Simulation summary

Within HISS, the Mg<sub>Sn</sub> defect in CaGa<sub>2</sub>Sn (space group Pnma) (1 in 8) is found to have a density of states N(E) averaged over approximately E<sub>F</sub> ± 0.4 eV of 0.190 states/eV per atom.

A (100)-oriented surface of CuPdSc (space group Cmcm) (4.2 Å film) was studied in PBEsol, where its WF equals 4.21 eV.

Within BEEF-vdW, a (100)-oriented surface of CuGe<sub>2</sub>IrLa (space group I-4m2) (8.3 Å film) is found to have a density of states N(E) averaged over approximately E<sub>F</sub> ± 0.2 eV of 0.625 states/eV per atom.

Within OFR2, Hf<sub>3</sub>Pd<sub>4</sub>Si<sub>4</sub> (space group Immm) is found to have a density of states N(E) averaged over approximately E<sub>F</sub> ± 0.4 eV of 0.320 states/eV per atom.

Within PBEsol, a (001)-oriented surface of CoTi (space group Cmcm) (4.0 Å film) is found to have a surface formation energy of 2.28 J/m².

Within PBEsol+D3, a (110)-oriented surface of Cl<sub>6</sub>K<sub>2</sub>S (space group C2/m) (11.1 Å film) is found to have a VBM depth below vacuum of 6.44 eV.

The neutral V<sub>Al</sub> defect (site 5 of 5) in Al<sub>9</sub>Mo<sub>2</sub>Ni (space group P1) (36-atom cell) was studied in r²SCAN+rVV10 (remark: doubtful: the average over energy may be far from the value at the Fermi level itself, and can even change the other way), where its density of states N(E) averaged over approximately E<sub>F</sub> ± 0.4 eV equals 0.526 states/eV per atom.

An ultrathin sheet of CaMgP<sub>2</sub>Se<sub>6</sub> (space group R3) (3 layers) was studied in rVV10, where its conduction band minimum below the vacuum level equals 4.33 eV.

A (001)-oriented surface of Bi<sub>2</sub>NaO<sub>6</sub>Ru (space group P2<sub>1</sub>/c) (16.0 Å film) was studied in HISS (remark: not the ground state; doubtful: this k-mesh is coarse for a metal), where its VBM depth below vacuum equals 5.68 eV.

Se substituting for Te (site 7 of 7) in MgHg6Te7 (space group Cm) (1 in 21) was studied in PBEsol+D3, where its substitution energy E<sub>sub</sub> equals -0.18 eV.

Within r²SCAN+SOC, the Ge<sub>Nb</sub> defect in δ′-NNb (1 in 18) is found to have a density of states N(E) averaged over approximately E<sub>F</sub> ± 0.4 eV of 0.244 states/eV per atom.

The (11-20) surface of CsYSnCl6 (space group P312) (14.3 Å film) was studied in PBEsol, where its VBM depth below vacuum equals 6.33 eV.